According to r²SCAN, monoclinic Ba2Sm2Mn4O11 [P2] (remark: 4f moments left out) has a net magnetization of 0.8 Bohr magnetons per atom.